DFT results

Al$_{7}$P$_{4}$Sb$_{3}$ [R3m] (in the Ga$_{7}$P$_{4}$Sb$_{3}$ lattice) was studied in DFT-PBEsol (remark: without LO-TO splitting), where its maximum zone-center phonon frequency (no LO-TO splitting) equals 453 1/cm. Within DFT-PBEsol, C$_{2}$SSc$_{4}$Zn [P$\bar{6}$m2] (remark: without LO-TO splitting) is found to have a maximum zone-center phonon frequency (no LO-TO splitting) of 538 1/cm.